Calculated properties

| crystal | case | theory | remark | result |
|---|---|---|---|---|
| a-InGaO (In:Ga = 1:5) | hydroxyl's O at interstitial H (charge +1) | LAK on r²SCAN geometries | such values missed their lab check; a learned potential made the glass; some sites include a lasting rearrangement of the glass | size of the quadrupole coupling C_Q of ¹⁷O (mean over 8 sites) 6.22 MHz; size of the quadrupole coupling C_Q of ¹⁷O (lowest of 8 sites) 4.91 MHz; size of the quadrupole coupling C_Q of ¹⁷O (highest of 8 sites) 7.38 MHz; scatter (1σ) of the size of the quadrupole coupling C_Q of ¹⁷O (over 8 sites) 0.90 MHz; size of the quadrupole coupling C_Q of ¹⁷O (mean over the 4 sites where it's bonded to 2 Ga) 6.61 MHz; size of the quadrupole coupling C_Q of ¹⁷O (mean over the 3 sites where it's bonded to 1 In and 1 Ga) 5.92 MHz |
| low-density non-crystalline InGaZnO₄ (mass density 4.75 g/cm³) | O atom (of those within 4 Å) whose 1s level changes most at an O vacancy (charge 0) | LAK on r²SCAN geometries | such values missed their lab check; a learned potential made the glass; some sites aren't minima in HSE06; some sites include a lasting rearrangement of the glass | size of the quadrupole coupling C_Q of ¹⁷O (mean over 30 sites) 4.19 MHz; size of the quadrupole coupling C_Q of ¹⁷O (lowest of 30 sites) 2.46 MHz; size of the quadrupole coupling C_Q of ¹⁷O (highest of 30 sites) 5.74 MHz; scatter (1σ) of the size of the quadrupole coupling C_Q of ¹⁷O (over 30 sites) 0.90 MHz; size of the quadrupole coupling C_Q of ¹⁷O (mean over the 5 sites where it's bonded to 2 In and 1 Ga) 4.50 MHz; size of the quadrupole coupling C_Q of ¹⁷O (mean over the 5 sites where it's bonded to 2 In and 1 Zn) 4.35 MHz |
| a-InGaO (In:Ga = 2:1) | O atom (of those within 4 Å) whose 1s level changes most at an O vacancy (charge +2) | LAK on r²SCAN geometries | such values missed their lab check; a learned potential made the glass; some sites aren't minima in HSE06; some sites include a lasting rearrangement of the glass | size of the quadrupole coupling C_Q of ¹⁷O (mean over 7 sites) 3.64 MHz; size of the quadrupole coupling C_Q of ¹⁷O (lowest of 7 sites) 2.37 MHz; size of the quadrupole coupling C_Q of ¹⁷O (highest of 7 sites) 5.54 MHz; scatter (1σ) of the size of the quadrupole coupling C_Q of ¹⁷O (over 7 sites) 1.20 MHz |
| a-InZnO (In:Zn = 1:1) | O atom (of those within 4 Å) whose 1s level changes most at an O vacancy holding two H (charge 0) | HSE06 on r²SCAN geometries | such values missed their lab check; a learned potential made the glass; some sites include a lasting rearrangement of the glass | size of the quadrupole coupling C_Q of ¹⁷O (mean over 4 sites) 2.66 MHz; size of the quadrupole coupling C_Q of ¹⁷O (lowest of 4 sites) 1.91 MHz; size of the quadrupole coupling C_Q of ¹⁷O (highest of 4 sites) 4.06 MHz; scatter (1σ) of the size of the quadrupole coupling C_Q of ¹⁷O (over 4 sites) 0.97 MHz |